Simulation summary

| Compound | Case | experiment | Method | Work function [eV] |
|---|---|---|---|---|
| MnP-type PtSi | (010) surface plane, 7.2-Å-thick slab | PtSi (Pnma): work function 4.97 eV | PBEsol | 4.9 |